Computed values

L11 CuPt in R-3m by DFT (PBE) => energy of formation -0.16 eV/atom
Sn₂SSe₃ in #5 by PW91 (remark: doubtful: it includes the strain energy of another functional's geometry) => energy of formation -0.30 eV/atom